- monoclinic hafnium(IV) oxide [No. 14], nitrogen on the oxygen site, O site with 3 Hf ligands, mean bond length 2.08 Å, net spin moment 1 μB when the charge is +2 and 0 μB when it is +1, metastable geometry at charge +1: DD-r2SCAN (remark: it has rearranged away from the named sites; one charge is never the lowest (negative U)) configuration-coordinate difference ΔQ between the q = +2 and q = +1 equilibrium geometries 4.72 amu^½ Å, maximum atomic displacement between charge states +2 and +1 0.44 Å